Calculated properties

Calculations on a Sc(Y)× center (site 1 of 2) in La2Y3ScTe6 (space group P-1) (36-atom simulation cell, with respect to the elemental phases) with DFT (LDA) (remark: doubtful: it includes the strain energy of another functional's geometry) yield an energy of formation of 0.75 eV.

Calculations on a free-standing 2D crystal of TaOI2 (space group C2/m) (2 monolayers) with HSE06+D3 yield a calculated smallest direct gap of 1.937 eV.

Calculations on a Zn(Tl) center (next to 3 F and 3 O) in Tl3TeO3F3 (space group R3) (1 of 9 replaced) with DFT (LDA) (remark: doubtful: it includes the strain energy of another functional's geometry) yield a substitutional energy of -0.05 eV.

With rVV10, we obtain for a Bi(Se) center (site 3 of 7) in TiMo3Se7Te (space group P1) (1 of 14 replaced) a substitutional energy of 1.89 eV.